Relaxed structures from a DFT study of these cases:
- interstitial C in Al3Ta (I4/mmm)
- off-center C on Ta's site in Al3Ta (I4/mmm)
- interstitial C next to a vacancy of Al in Al3Ta (I4/mmm)

They can include metastable forms and reference structures, such as a clean host or a free molecule. Learned potentials proposed many of the starting structures, and made any amorphous part.

A periodic cell (Al192CTa64), relaxed in r2SCAN:
257
Lattice="0 0 -17.0105 15.3416 0 -8.5053 0 -15.3416 -8.5053" pbc="T T T"
Ta 13.424 -13.438 -29.798
Al 7.669 -13.421 -27.64
Al 11.504 -13.424 -27.644
Al 9.587 -11.505 -27.641
Al 13.424 -11.507 -27.644
Al 11.507 -9.589 -27.642
Al 13.424 -7.671 -27.642
Al 1.968 -13.386 -25.516
Al 5.759 -13.418 -25.516
Al 9.588 -13.423 -25.516
Al 13.424 -13.425 -25.516
Ta 7.674 -11.503 -25.516
Ta 11.509 -11.51 -25.516
Ta 15.339 -11.51 -25.516
Al 9.592 -9.589 -25.516
Al 13.424 -9.589 -25.516
Ta 11.508 -7.67 -25.516
Ta 15.34 -7.67 -25.516
Al 9.583 -5.763 -25.516
Al 13.424 -5.752 -25.516
Al 13.424 -1.993 -25.516
Al 0.049 -13.408 -23.382
Al 3.851 -13.413 -23.385
Al 7.669 -13.421 -23.391
Al 11.504 -13.424 -23.388
Al 1.934 -11.49 -23.387
Al 5.757 -11.498 -23.389
Al 9.587 -11.505 -23.39
Al 13.424 -11.507 -23.388
Al 3.841 -9.581 -23.388
Al 7.673 -9.585 -23.39
Al 11.507 -9.589 -23.39
Al 5.753 -7.671 -23.389
Al 9.59 -7.672 -23.389
Al 13.424 -7.671 -23.389
Al 7.665 -5.761 -23.388
Al 11.504 -5.755 -23.388
Al 9.572 -3.851 -23.387
Al 13.424 -3.837 -23.389
Al 11.457 -1.934 -23.382
Al 13.424 0 -23.349
Ta 1.926 -13.419 -21.259
Ta 5.753 -13.419 -21.263
Ta 9.58 -13.419 -21.267
Al 0.002 -11.507 -21.261
Al 3.84 -11.5 -21.258
Al 7.667 -11.5 -21.268
Al 11.505 -11.507 -21.265
Ta 1.917 -9.588 -21.262
Ta 5.753 -9.583 -21.263
Ta 9.589 -9.588 -21.264
Ta 13.424 -9.592 -21.262
Al 3.834 -7.671 -21.263
Al 7.672 -7.671 -21.263
Al 11.507 -7.671 -21.263
Ta 5.753 -5.758 -21.263
Ta 9.589 -5.754 -21.262
Ta 13.424 -5.75 -21.264
Al 7.667 -3.842 -21.258
Al 11.505 -3.834 -21.261
Ta 5.753 -1.922 -21.263
Ta 9.58 -1.922 -21.259
Ta 13.424 -1.903 -21.292
Al 7.663 0 -21.256
Al 11.486 0 -21.255
Ta 13.424 -13.438 -21.234
Al 0.002 -13.424 -19.138
Al 3.838 -13.421 -19.135
Al 7.655 -13.413 -19.141
Al 11.457 -13.408 -19.144
Al 1.919 -11.505 -19.136
Al 5.749 -11.498 -19.137
Al 9.572 -11.49 -19.14
Al 13.424 -11.505 -19.137
Al 0 -9.589 -19.137
Al 3.833 -9.585 -19.136
Al 7.665 -9.581 -19.138
Al 11.504 -9.587 -19.138
Al 1.916 -7.672 -19.137
Al 5.753 -7.671 -19.138
Al 9.59 -7.67 -19.137
Al 13.424 -7.67 -19.137
Al 0.002 -5.755 -19.138
Al 3.841 -5.761 -19.138
Al 7.673 -5.756 -19.136
Al 11.507 -5.752 -19.137
Al 1.934 -3.851 -19.14
Al 5.757 -3.844 -19.137
Al 9.587 -3.837 -19.136
Al 13.424 -3.834 -19.139
Al 3.851 -1.928 -19.141
Al 7.669 -1.921 -19.135
Al 11.504 -1.917 -19.138
Al 5.754 0 -19.136
Al 9.583 0 -19.134
Al 13.424 0 -19.14
Al 1.918 -13.423 -17.011
Al 5.747 -13.418 -17.011
Al 9.538 -13.386 -17.011
Al 13.424 -13.349 -17.011
Ta 3.833 -11.503 -17.011
Ta 7.656 -11.489 -17.011
Ta 11.492 -11.499 -17.011
Al 1.914 -9.589 -17.011
Al 5.747 -9.581 -17.011
Al 9.583 -9.579 -17.011
Al 13.424 -9.59 -17.011
Ta 3.835 -7.672 -17.011
Ta 7.672 -7.669 -17.011
Ta 11.508 -7.672 -17.011
Ta 15.34 -7.672 -17.011
Al 1.923 -5.763 -17.011
Al 5.759 -5.761 -17.011
Al 9.592 -5.753 -17.011
Al 13.424 -5.753 -17.011
Ta 3.851 -3.853 -17.011
Ta 0.015 -3.843 -17.011
Ta 7.674 -3.839 -17.011
Ta 11.509 -3.831 -17.011
Ta 15.339 -3.831 -17.011
Al 1.968 -1.955 -17.011
Al 5.759 -1.924 -17.011
Al 9.588 -1.918 -17.011
Al 13.424 -1.917 -17.011
Ta 0.129 0 -17.011
Ta 3.847 0 -17.011
Ta 7.67 0 -17.011
Ta 11.509 0 -17.011
Ta 15.339 0 -17.011
Al 0.002 -13.424 -14.883
Al 3.838 -13.421 -14.886
Al 7.655 -13.413 -14.88
Al 11.457 -13.408 -14.877
Al 1.919 -11.505 -14.885
Al 5.749 -11.498 -14.884
Al 9.572 -11.49 -14.881
Al 13.424 -11.505 -14.884
Al 0 -9.589 -14.884
Al 3.833 -9.585 -14.885
Al 7.665 -9.581 -14.883
Al 11.504 -9.587 -14.883
Al 1.916 -7.672 -14.884
Al 5.753 -7.671 -14.883
Al 9.59 -7.67 -14.884
Al 13.424 -7.67 -14.884
Al 0.002 -5.755 -14.883
Al 3.841 -5.761 -14.883
Al 7.673 -5.756 -14.885
Al 11.507 -5.752 -14.884
Al 1.934 -3.851 -14.881
Al 5.757 -3.844 -14.884
Al 9.587 -3.837 -14.885
Al 13.424 -3.834 -14.882
Al 0.049 -1.934 -14.877
Al 3.851 -1.928 -14.88
Al 7.669 -1.921 -14.886
Al 11.504 -1.917 -14.883
Al 1.958 0 -14.868
Al 5.754 0 -14.885
Al 9.583 0 -14.887
Al 13.424 0 -14.881
Ta 1.926 -13.419 -12.762
Ta 5.753 -13.419 -12.758
Ta 9.58 -13.419 -12.754
Al 0.002 -11.507 -12.76
Al 3.84 -11.5 -12.763
Al 7.667 -11.5 -12.753
Al 11.505 -11.507 -12.756
Ta 1.917 -9.588 -12.759
Ta 5.753 -9.583 -12.758
Ta 9.589 -9.588 -12.757
Ta 13.424 -9.592 -12.759
Al -0.001 -7.671 -12.758
Al 3.834 -7.671 -12.758
Al 7.672 -7.671 -12.758
Al 11.507 -7.671 -12.758
Ta 1.917 -5.754 -12.757
Ta 5.753 -5.758 -12.758
Ta 9.589 -5.754 -12.759
Ta 13.424 -5.75 -12.757
Al 0.002 -3.834 -12.756
Al 3.84 -3.842 -12.753
Al 7.667 -3.842 -12.763
Al 11.505 -3.834 -12.76
Ta 1.926 -1.922 -12.754
Ta 5.753 -1.922 -12.758
Ta 9.58 -1.922 -12.762
Al 0.021 0 -12.75
Al 3.843 0 -12.751
Al 7.663 0 -12.765
Al 11.486 0 -12.766
Ta 13.424 -1.903 -12.729
Al 13.424 0 -10.672
Al 0.049 -13.408 -10.639
Al 3.851 -13.413 -10.636
Al 1.934 -11.49 -10.634
Al 5.757 -11.498 -10.632
Al 0.002 -9.587 -10.633
Al 3.841 -9.581 -10.633
Al 7.673 -9.585 -10.631
Al 1.916 -7.67 -10.632
Al 5.753 -7.671 -10.633
Al 9.59 -7.672 -10.632
Al 0 -5.752 -10.631
Al 3.833 -5.756 -10.631
Al 7.665 -5.761 -10.633
Al 11.504 -5.755 -10.633
Al 9.572 -3.851 -10.634
Al 1.919 -3.837 -10.631
Al 5.749 -3.844 -10.632
Al 13.424 -3.837 -10.632
Al 0.002 -1.917 -10.633
Al 3.838 -1.921 -10.63
Al 7.655 -1.928 -10.636
Al 11.457 -1.934 -10.639
Al 1.923 0 -10.629
Al 5.752 0 -10.63
Al 9.549 0 -10.648
Ta 0.015 -11.499 -8.505
Ta 3.851 -11.489 -8.505
Al 1.923 -9.579 -8.505
Al 5.759 -9.581 -8.505
Ta 3.835 -7.669 -8.505
Ta 7.672 -7.672 -8.505
Al 1.914 -5.753 -8.505
Al 5.747 -5.761 -8.505
Ta 7.656 -3.853 -8.505
Ta 3.833 -3.839 -8.505
Ta 11.492 -3.843 -8.505
Al 9.538 -1.955 -8.505
Al 1.918 -1.918 -8.505
Al 5.747 -1.924 -8.505
Ta 3.836 0 -8.505
Ta 7.659 0 -8.505
Ta 11.377 0 -8.505
C 13.424 0 -8.505
Al 0.002 -9.587 -6.378
Al 1.916 -7.67 -6.379
Al 0 -5.752 -6.379
Al 3.833 -5.756 -6.379
Al 1.919 -3.837 -6.38
Al 5.749 -3.844 -6.378
Al 0.002 -1.917 -6.377
Al 3.838 -1.921 -6.381
Al 7.655 -1.928 -6.375
Al 1.923 0 -6.382
Al 5.752 0 -6.38
Al 9.549 0 -6.363
Al -0.001 -7.671 -4.253
Ta 1.917 -5.754 -4.254
Al 0.002 -3.834 -4.255
Al 3.84 -3.842 -4.257
Ta 1.926 -1.922 -4.256
Al 0.021 0 -4.26
Al 3.843 0 -4.259
Al 0.049 -1.934 -2.133
Al 1.958 0 -2.143

A periodic cell (Al192CTa63), relaxed in r2SCAN:
256
Lattice="0 0 -17.0105 15.3416 0 -8.5053 0 -15.3416 -8.5053" pbc="T T T"
Ta 13.433 -13.44 -29.809
Ta 13.425 -9.587 -29.766
Al 7.668 -13.425 -27.641
Al 11.509 -13.43 -27.65
Al 9.591 -11.509 -27.642
Al 13.427 -11.507 -27.646
Al 11.508 -9.591 -27.642
Al 13.425 -7.668 -27.643
Al 5.747 -13.421 -25.516
Al 9.588 -13.428 -25.516
Al 13.426 -13.425 -25.516
Ta 7.673 -11.509 -25.516
Ta 11.51 -11.511 -25.516
Ta 15.34 -11.507 -25.516
Al 5.751 -9.595 -25.516
Al 9.591 -9.591 -25.516
Al 13.426 -9.586 -25.516
Ta 7.672 -7.673 -25.516
Ta 11.509 -7.668 -25.516
Al 9.59 -5.755 -25.516
Al 13.427 -5.749 -25.516
Al 13.539 -1.935 -25.516
Al 0.044 -13.372 -23.368
Al 3.833 -13.419 -23.399
Al 7.668 -13.425 -23.391
Al 11.509 -13.43 -23.382
Al 1.943 -11.491 -23.392
Al 5.753 -11.507 -23.391
Al 9.591 -11.509 -23.389
Al 13.427 -11.507 -23.385
Al 3.842 -9.583 -23.388
Al 7.673 -9.59 -23.391
Al 11.508 -9.591 -23.389
Al 5.756 -7.672 -23.39
Al 9.591 -7.672 -23.39
Al 13.425 -7.668 -23.388
Al 7.669 -5.757 -23.389
Al 11.506 -5.752 -23.389
Al 9.58 -3.845 -23.391
Al 13.422 -3.839 -23.398
Al 11.469 -1.927 -23.403
Al 13.457 0 -23.434
Ta 1.926 -13.421 -21.259
Ta 5.753 -13.421 -21.263
Ta 9.584 -13.422 -21.263
Al 0.005 -11.506 -21.27
Al 3.837 -11.504 -21.262
Al 7.669 -11.503 -21.266
Al 11.512 -11.513 -21.256
Ta 1.922 -9.582 -21.257
Ta 5.756 -9.586 -21.264
Ta 9.592 -9.59 -21.264
Ta 13.425 -9.587 -21.265
Al 3.84 -7.671 -21.263
Al 7.674 -7.671 -21.263
Al 11.507 -7.671 -21.263
Ta 5.756 -5.755 -21.262
Ta 9.592 -5.751 -21.262
Ta 13.425 -5.754 -21.261
Al 7.669 -3.839 -21.26
Al 11.512 -3.829 -21.27
Ta 9.584 -1.92 -21.263
Ta 13.433 -1.902 -21.304
Al 11.499 0 -21.31
Ta 13.433 -13.44 -21.222
Al 13.431 0 -19.152
Al 0.003 -13.428 -19.146
Al 3.835 -13.422 -19.137
Al 7.656 -13.416 -19.139
Al 11.469 -13.414 -19.123
Al 1.917 -11.503 -19.135
Al 5.75 -11.5 -19.137
Al 9.58 -11.497 -19.135
Al 13.422 -11.502 -19.128
Al 0.001 -9.587 -19.136
Al 3.836 -9.586 -19.136
Al 7.669 -9.584 -19.137
Al 11.506 -9.59 -19.137
Al 1.92 -7.669 -19.138
Al 5.756 -7.67 -19.137
Al 9.591 -7.67 -19.136
Al 13.425 -7.673 -19.138
Al 0.006 -5.751 -19.147
Al 3.842 -5.758 -19.138
Al 7.673 -5.751 -19.136
Al 11.508 -5.751 -19.137
Al 1.943 -3.851 -19.135
Al 5.753 -3.834 -19.135
Al 9.591 -3.832 -19.137
Al 13.427 -3.834 -19.141
Al 3.833 -1.923 -19.127
Al 7.668 -1.917 -19.136
Al 11.509 -1.911 -19.144
Al 5.746 0 -19.141
Al 9.589 0 -19.142
Al 1.916 -13.423 -17.011
Al 5.747 -13.419 -17.011
Al 9.554 -13.403 -17.011
Al 13.539 -13.407 -17.011
Ta 3.834 -11.502 -17.011
Ta 7.661 -11.494 -17.011
Ta 11.513 -11.513 -17.011
Al 1.915 -9.585 -17.011
Al 5.75 -9.582 -17.011
Al 9.59 -9.586 -17.011
Al 13.427 -9.593 -17.011
Ta 0.001 -7.66 -17.011
Ta 3.838 -7.672 -17.011
Ta 7.672 -7.668 -17.011
Ta 11.509 -7.673 -17.011
Al 1.932 -5.759 -17.011
Al 9.591 -5.75 -17.011
Al 13.426 -5.756 -17.011
Al 5.751 -5.747 -17.011
Ta 0.033 -3.854 -17.011
Ta 3.829 -3.828 -17.011
Ta 7.673 -3.833 -17.011
Ta 11.51 -3.831 -17.011
Ta 15.34 -3.834 -17.011
Al 5.747 -1.92 -17.011
Al 9.588 -1.914 -17.011
Al 13.426 -1.916 -17.011
Al 1.817 -1.824 -17.011
Ta 3.824 0 -17.011
Ta 7.659 0 -17.011
Ta 11.511 0 -17.011
Ta 15.338 0 -17.011
Al 0.003 -13.428 -14.875
Al 3.835 -13.422 -14.884
Al 7.656 -13.416 -14.882
Al 11.469 -13.414 -14.898
Al 1.917 -11.503 -14.886
Al 5.75 -11.5 -14.884
Al 9.58 -11.497 -14.886
Al 13.422 -11.502 -14.893
Al 0.001 -9.587 -14.885
Al 3.836 -9.586 -14.885
Al 7.669 -9.584 -14.884
Al 11.506 -9.59 -14.884
Al 1.92 -7.669 -14.883
Al 5.756 -7.67 -14.884
Al 9.591 -7.67 -14.885
Al 13.425 -7.673 -14.883
Al 0.006 -5.751 -14.874
Al 3.842 -5.758 -14.883
Al 7.673 -5.751 -14.885
Al 11.508 -5.751 -14.884
Al 1.943 -3.851 -14.886
Al 5.753 -3.834 -14.886
Al 9.591 -3.832 -14.884
Al 13.427 -3.834 -14.88
Al 0.044 -1.97 -14.863
Al 3.833 -1.923 -14.894
Al 7.668 -1.917 -14.885
Al 11.509 -1.911 -14.877
Al 1.93 0 -14.879
Al 5.746 0 -14.88
Al 9.589 0 -14.879
Al 13.431 0 -14.869
Al 0.019 0 -12.857
Ta 1.926 -13.421 -12.762
Ta 5.753 -13.421 -12.758
Ta 9.584 -13.422 -12.758
Al 0.005 -11.506 -12.751
Al 3.837 -11.504 -12.759
Al 7.669 -11.503 -12.755
Al 11.512 -11.513 -12.765
Ta 1.922 -9.582 -12.764
Ta 5.756 -9.586 -12.757
Ta 9.592 -9.59 -12.757
Al 0.002 -7.671 -12.758
Al 3.84 -7.671 -12.758
Al 7.674 -7.671 -12.758
Al 11.507 -7.671 -12.758
Ta 1.922 -5.759 -12.752
Ta 5.756 -5.755 -12.759
Ta 9.592 -5.751 -12.759
Ta 13.425 -5.754 -12.76
Al 0.005 -3.836 -12.764
Al 3.837 -3.838 -12.757
Al 7.669 -3.839 -12.761
Al 11.512 -3.829 -12.751
Ta 1.926 -1.921 -12.754
Ta 5.753 -1.92 -12.758
Ta 9.584 -1.92 -12.758
Al 3.839 0 -12.775
Al 7.666 0 -12.757
Ta 13.433 -1.902 -12.717
Al 11.499 0 -12.711
Al 0.044 -13.372 -10.653
Al 3.833 -13.419 -10.622
Al 1.943 -11.491 -10.63
Al 5.753 -11.507 -10.63
Al 0.006 -9.591 -10.642
Al 3.842 -9.583 -10.633
Al 7.673 -9.59 -10.63
Al 1.92 -7.672 -10.633
Al 5.756 -7.672 -10.631
Al 9.591 -7.672 -10.631
Al 0.001 -5.755 -10.631
Al 3.836 -5.756 -10.631
Al 7.669 -5.757 -10.632
Al 11.506 -5.752 -10.632
Al 1.917 -3.839 -10.629
Al 5.75 -3.842 -10.632
Al 9.58 -3.845 -10.63
Al 13.422 -3.839 -10.623
Al 0.003 -1.913 -10.64
Al 3.835 -1.919 -10.632
Al 7.656 -1.926 -10.634
Al 11.469 -1.927 -10.618
Al 1.916 0 -10.633
Al 5.748 0 -10.633
Al 9.555 0 -10.637
Al 13.457 0 -10.587
Al 1.817 -13.518 -8.505
Ta 0.033 -11.487 -8.505
Ta 3.829 -11.514 -8.505
Al 1.932 -9.583 -8.505
Ta 0.001 -7.681 -8.505
Ta 3.838 -7.67 -8.505
Al 1.915 -5.757 -8.505
Al 5.75 -5.759 -8.505
Ta 3.834 -3.84 -8.505
Ta 7.661 -3.847 -8.505
Ta 11.513 -3.829 -8.505
Al 1.916 -1.919 -8.505
Al 5.747 -1.922 -8.505
Al 9.554 -1.939 -8.505
Ta 3.832 0 -8.505
Ta 7.649 0 -8.505
Ta 11.389 0 -8.505
C 13.569 0 -8.505
Al 0.006 -9.591 -6.369
Al 1.92 -7.672 -6.377
Al 0.001 -5.755 -6.38
Al 3.836 -5.756 -6.38
Al 1.917 -3.839 -6.381
Al 5.75 -3.842 -6.379
Al 0.003 -1.913 -6.37
Al 3.835 -1.919 -6.379
Al 7.656 -1.926 -6.377
Al 1.916 0 -6.378
Al 5.748 0 -6.378
Al 9.555 0 -6.373
Al 0.002 -7.671 -4.253
Ta 1.922 -5.759 -4.258
Al 3.837 -3.838 -4.253
Ta 1.926 -1.921 -4.256
Ta 5.753 -1.92 -4.253
Al 7.666 0 -4.253
Al 0.005 -3.836 -4.246
Al 0.019 0 -4.154
Al 3.839 0 -4.235
Al 0.044 -1.97 -2.148
Al 1.93 0 -2.132

A periodic cell (Al192CTa63), relaxed in r2SCAN:
256
Lattice="0 0 -17.0105 15.3416 0 -8.5053 0 -15.3416 -8.5053" pbc="T T T"
Al 15.334 -13.393 -31.838
Ta 9.586 -13.422 -29.762
Ta 13.421 -13.425 -29.762
Ta 13.421 -9.584 -29.762
Al 7.66 -13.427 -27.64
Al 11.5 -13.424 -27.637
Al 9.584 -11.507 -27.638
Al 13.424 -11.5 -27.638
Al 11.506 -9.585 -27.639
Al 13.426 -7.662 -27.641
Al 5.722 -13.428 -25.515
Al 9.58 -13.426 -25.512
Al 13.422 -13.421 -25.517
Ta 7.667 -11.512 -25.514
Ta 11.507 -11.507 -25.512
Al 5.738 -9.605 -25.514
Al 9.587 -9.59 -25.513
Al 13.425 -9.58 -25.514
Ta 7.669 -7.674 -25.515
Ta 11.508 -7.668 -25.514
Al 13.427 -5.739 -25.515
Ta 11.515 -3.826 -25.511
Ta 15.335 -3.803 -25.508
Al 13.53 -1.82 -25.486
Al 3.817 -13.423 -23.413
Al 7.664 -13.427 -23.389
Al 11.505 -13.426 -23.386
Al 1.919 -11.529 -23.412
Al 5.746 -11.513 -23.393
Al 9.588 -11.509 -23.387
Al 13.425 -11.502 -23.392
Al 3.828 -9.597 -23.394
Al 7.668 -9.593 -23.39
Al 11.507 -9.588 -23.388
Al 5.75 -7.676 -23.391
Al 9.587 -7.673 -23.389
Al 13.426 -7.666 -23.389
Al 7.67 -5.757 -23.39
Al 11.506 -5.755 -23.387
Al 9.588 -3.837 -23.387
Al 13.414 -3.838 -23.391
Al 11.506 -1.926 -23.391
Al 13.396 0 -23.355
Al 15.334 -1.948 -23.332
Ta 1.914 -13.424 -21.255
Ta 5.758 -13.422 -21.257
Ta 9.593 -13.425 -21.263
Ta 13.435 -13.434 -21.26
Al 0 -11.498 -21.266
Al 3.833 -11.508 -21.279
Al 7.672 -11.507 -21.264
Al 11.511 -11.511 -21.25
Ta 1.918 -9.586 -21.259
Ta 5.752 -9.589 -21.263
Ta 9.59 -9.591 -21.262
Ta 13.422 -9.59 -21.266
Al 3.835 -7.67 -21.262
Al 7.67 -7.673 -21.261
Al 11.505 -7.673 -21.261
Ta 5.753 -5.755 -21.262
Ta 9.588 -5.754 -21.261
Ta 13.421 -5.757 -21.256
Al 7.67 -3.838 -21.26
Al 11.505 -3.837 -21.262
Ta 9.586 -1.919 -21.257
Ta 13.421 -1.916 -21.257
Al 7.67 0 -21.258
Al 11.5 0 -21.267
Al 15.337 0 -21.3
Al 3.839 -3.839 -21.248
Al -0.001 -13.423 -19.133
Al 3.842 -13.422 -19.137
Al 7.678 -13.424 -19.137
Al 11.535 -13.435 -19.116
Al 1.919 -11.499 -19.136
Al 5.755 -11.505 -19.139
Al 9.596 -11.514 -19.135
Al 13.431 -11.528 -19.119
Al 0.001 -9.58 -19.135
Al 3.834 -9.585 -19.138
Al 7.673 -9.589 -19.136
Al 11.512 -9.595 -19.135
Al 1.917 -7.66 -19.137
Al 5.749 -7.666 -19.135
Al 9.588 -7.673 -19.134
Al 13.426 -7.68 -19.135
Al 7.667 -5.751 -19.133
Al 11.506 -5.757 -19.134
Al 0.003 -5.731 -19.142
Al 3.824 -5.741 -19.133
Al 1.907 -3.792 -19.111
Al 5.745 -3.828 -19.132
Al 9.584 -3.834 -19.133
Al 13.424 -3.842 -19.133
Al 3.81 -1.915 -19.111
Al 7.66 -1.915 -19.134
Al 11.5 -1.918 -19.132
Al 5.73 0 -19.145
Al 9.581 0 -19.132
Al 13.423 0 -19.132
Al 1.443 -1.426 -17.075
Al 13.53 -13.521 -16.981
Al 1.922 -13.419 -17.018
Al 5.762 -13.422 -17.014
Al 9.6 -13.422 -17.01
Ta -0.001 -11.501 -17.015
Ta 3.838 -11.502 -17.014
Ta 7.675 -11.505 -17.01
Ta 11.515 -11.516 -17.006
Ta 15.335 -11.538 -17.003
Al 1.917 -9.578 -17.011
Al 5.753 -9.584 -17.012
Al 9.595 -9.593 -17.01
Al 13.427 -9.603 -17.01
Ta 0.001 -7.652 -17.011
Ta 3.83 -7.664 -17.011
Ta 7.669 -7.667 -17.01
Ta 11.508 -7.674 -17.009
Al 9.587 -5.752 -17.008
Al 13.425 -5.761 -17.009
Al 1.916 -5.719 -17.012
Al 5.738 -5.737 -17.009
Ta 3.817 -3.816 -17.01
Ta 7.667 -3.829 -17.009
Ta 11.507 -3.834 -17.007
Al 5.722 -1.914 -17.01
Al 9.58 -1.915 -17.006
Al 13.422 -1.92 -17.012
Ta 3.815 0 -17.003
Ta 7.654 0 -17.009
Ta 11.505 0 -17.009
Al 0.004 -13.416 -14.904
Al 3.846 -13.416 -14.898
Al 7.675 -13.422 -14.884
Al 11.506 -13.415 -14.885
Al 1.924 -11.499 -14.892
Al 5.757 -11.502 -14.885
Al 9.588 -11.505 -14.882
Al 13.414 -11.504 -14.886
Al 0.002 -9.581 -14.887
Al 3.836 -9.584 -14.885
Al 7.67 -9.585 -14.885
Al 11.506 -9.587 -14.882
Al 1.917 -7.663 -14.885
Al 5.75 -7.666 -14.886
Al 9.587 -7.669 -14.884
Al 13.426 -7.676 -14.883
Al 11.507 -5.753 -14.882
Al 0.003 -5.74 -14.878
Al 3.828 -5.745 -14.889
Al 7.668 -5.749 -14.885
Al 1.919 -3.813 -14.907
Al 5.746 -3.829 -14.888
Al 9.588 -3.833 -14.882
Al 13.425 -3.84 -14.887
Al 3.817 -1.919 -14.908
Al 7.664 -1.915 -14.884
Al 11.505 -1.915 -14.881
Al 5.737 0 -14.879
Al 9.586 0 -14.882
Al 13.421 0 -14.894
Al 1.952 0 -14.807
Ta 1.934 -13.411 -12.804
Ta 5.758 -13.42 -12.766
Al 0.003 -11.504 -12.767
Al 7.67 -11.504 -12.754
Al 11.505 -11.505 -12.757
Ta 1.918 -9.589 -12.763
Ta 5.753 -9.587 -12.757
Ta 9.588 -9.587 -12.755
Al 0 -7.672 -12.757
Al 3.835 -7.671 -12.757
Al 7.67 -7.669 -12.756
Al 11.505 -7.668 -12.756
Ta 1.918 -5.756 -12.753
Ta 5.752 -5.752 -12.758
Ta 9.59 -5.751 -12.757
Ta 13.422 -5.752 -12.761
Al 0 -3.843 -12.76
Al 3.833 -3.833 -12.774
Al 7.672 -3.835 -12.758
Ta 5.758 -1.92 -12.752
Ta 9.593 -1.916 -12.757
Ta 13.435 -1.907 -12.755
Al 3.845 0 -12.76
Al 7.672 0 -12.76
Al 3.839 -11.503 -12.743
Al 11.511 -3.831 -12.745
Ta 1.914 -1.917 -12.75
Al 11.514 0 -12.736
Al 0.003 -13.447 -10.7
Al 3.81 -13.427 -10.606
Al 1.907 -11.549 -10.605
Al 5.745 -11.514 -10.627
Al 0.003 -9.611 -10.637
Al 3.824 -9.601 -10.627
Al 7.667 -9.591 -10.628
Al 1.917 -7.682 -10.631
Al 5.749 -7.676 -10.63
Al 9.588 -7.669 -10.629
Al 0.001 -5.761 -10.63
Al 3.834 -5.756 -10.633
Al 7.673 -5.753 -10.631
Al 11.512 -5.747 -10.629
Al 1.919 -3.843 -10.631
Al 5.755 -3.837 -10.634
Al 9.596 -3.828 -10.63
Al 13.431 -3.814 -10.613
Al -0.001 -1.918 -10.627
Al 3.842 -1.919 -10.632
Al 7.678 -1.918 -10.632
Al 11.535 -1.906 -10.61
Al 1.918 0 -10.627
Al 5.761 0 -10.633
Al 9.604 0 -10.633
Al 13.51 0 -10.586
Al 1.443 -13.916 -8.569
Ta 3.817 -11.526 -8.505
Al 1.916 -9.623 -8.507
Ta 0.001 -7.69 -8.506
Ta 3.83 -7.677 -8.505
Al 1.917 -5.764 -8.506
Al 5.753 -5.758 -8.507
Al 9.595 -5.748 -8.505
Ta -0.001 -3.841 -8.51
Ta 3.838 -3.839 -8.509
Ta 7.675 -3.837 -8.505
Al 1.922 -1.922 -8.512
Al 5.762 -1.92 -8.509
Al 9.6 -1.92 -8.505
Ta 0 0 -8.518
Ta 3.844 0 -8.516
Ta 7.689 0 -8.506
Ta 11.532 0 -8.492
Al 0.003 -9.602 -6.373
Al 1.917 -7.678 -6.38
Al 0.002 -5.76 -6.382
Al 3.836 -5.757 -6.38
Al 1.924 -3.843 -6.387
Al 5.757 -3.839 -6.38
Al 0.004 -1.926 -6.398
Al 3.846 -1.926 -6.393
Al 7.675 -1.92 -6.379
Al 1.93 0 -6.41
Al 5.766 0 -6.389
Al 9.596 0 -6.371
Al 0 -7.669 -4.252
Ta 1.918 -5.753 -4.258
Al 0.003 -3.838 -4.262
Ta 1.934 -1.93 -4.298
Ta 5.758 -1.921 -4.261
Al 0.016 0 -4.33
Al 3.854 0 -4.302
Al 1.984 0 -2.29
Al 0.003 -1.895 -2.195
C 0.225 0 -1.246
